Formula	Space group	System	Method	Remark	Result
Sb₂AsSe₂	C2/m	at 300 K	r2SCAN+rVV10	-	median free path (heat carriers) 23 nm; median speed (heat carriers) 1.7 km/s; median lifetime (heat carriers) 14 ps
Ba₂Sc₂O₅	C2/c	-	HSE06	-	electronic permittivity 3.50; refractive index 1.87; birefringence 0.074; reflectance below the gap 0.092; electronic polarisability 17.2 Å³ per formula unit
MnSb₂F₁₂	P-1	-	r2SCAN+U+rVV10	-	highest mode slope 2.7 cm-1/GPa; highest mode Gruneisen parameter 0.10; least Gruneisen parameter of modes from 50 cm-1 -0.1; bulk modulus 25 GPa
Sr4OI6	P63mc	-	r2SCAN+rVV10 and r2SCAN	signs depend on the cell's orientation	piezoelectric strain coefficient (d15) -2.4 pC/N; piezoelectric strain coefficient (d31) 0.6 pC/N; piezoelectric strain coefficient (d33) -2.2 pC/N
Mg₃₁NiO₃₂	Pm-3m	-	r2SCAN+U and HSE06	-	static dielectric constant 9.8
Ca₂ZnP₂	Cmc2₁	holes	r2SCAN with spin–orbit coupling	-	highest power factor over relaxation time (300 K) 7.2 ×10¹⁰ W/(m K² s); highest power factor over relaxation time (600 K) 23 ×10¹⁰ W/(m K² s); highest power factor over relaxation time (900 K) 40 ×10¹⁰ W/(m K² s)
Sc₂GeAs	Cmcm	-	r2SCAN	-	resistivity rise at 300 K 0.37 % per K; resistivity at 77 K 4.6 μΩ cm; resistivity of 8nm wire along best of three axes at 300 K 38 μΩ cm; current weighted mean free path at 300 K 9.7 nm; Drude lifetime at 300 K 17 fs; electronic thermal conductivity by Wiedemann Franz at 300 K 21 W/(m K)
LaMg₃As₃	P6₃/mmc	n-type carriers	r2SCAN with spin–orbit coupling	The undoped crystal's own electrons and holes change the coefficient by 10 μV/K or more up to 10¹⁸ per cm³ at 900 K, and the second set's often at heavier doping and lower temperature too. Those values hang on the gap, and on giving electrons and holes the same relaxation time. r2SCAN usually makes a gap too narrow. HSE06 gives these bands a gap of 1.20 eV	Seebeck coefficient at 600 K (doping 1e+18 per cm³) -633 μV/K; Seebeck coefficient at 600 K (doping 1e+19 per cm³) -435 μV/K; Seebeck coefficient at 600 K (doping 1e+20 per cm³) -243 μV/K; Seebeck coefficient at 600 K (doping 1e+21 per cm³) -81 μV/K
Sr₃Al₂Sn₂	Immm	-	r2SCAN	-	electron phonon coupling lambda 0.37; three lowest branches share of lambda 9 %; superconducting temperature 0.12 K; superconducting temperature anisotropic 0.14 K; superconducting temperature by McMillan's formula 0.13 K; superconducting temperature by Allen and Dynes formula 0.13 K
KGaH2	Cmcm	-	r2SCAN	-	electron Frohlich coupling 1.10; electron polaron binding 41 meV; electron polaron mass 0.19 m_e; mean longitudinal polar phonon 38 meV
V(SeO₃)₂	P2₁/c	at 300 K	r2SCAN+U	-	lattice thermal conductivity (a) 5.6 W/(m K); lattice thermal conductivity (b) 3.1 W/(m K); lattice thermal conductivity (c) 4.4 W/(m K)
ZrGeSe₃S	Cmc2₁	at 600 K	r2SCAN+rVV10	-	frequency below which heat is carried (50%) 50 cm-1; frequency below which heat is carried (90%) 107 cm-1